Computed values

When an extra Tl atom in porous organosilicate glass (SiCOH) with two methyl groups to three Si (charge state +1, averaged over the lowest-energy site in each cell) is calculated with r2SCAN (remark: this method missed its lab check; the glass is a bond-switching model), the nearest-neighbour distance from Tl is 2.83 angstrom.